Simulation summary

Calculations on Cs3Bi (caesium bismuthide) (No. 225) with hybrid DFT (HSE06) yield a calculated band gap E_g of 0.8 eV. In the lab, it shows a band gap of 0.55 eV (β). With PBE0, we obtain for KAsF6 (F-43m) a calculated band gap E_g of 9.2 eV.